First-principles data

Cd2HgS2Te (space group P3m1) / Stillinger-Weber (force field) / lowest optical-branch frequency at the BZ center (negative for an imaginary mode): 47.36 1/cm
Mg3BN3 (space group P4/mmm), +1.5% biaxial strain in the (001) plane / r2SCAN / lowest optical-branch frequency at the BZ center (negative for an imaginary mode): 152.5 1/cm
Zr3SSe5 (space group P3m1), at 4 GPa / r2SCAN+D3(BJ) / lowest optical-branch frequency at the BZ center (negative for an imaginary mode): 32.89 1/cm
ZrPt8 (space group I4/mmm) / SevenNet-0 (machine-learned potential) / lowest optical-branch frequency at the BZ center (negative for an imaginary mode): 47.31 1/cm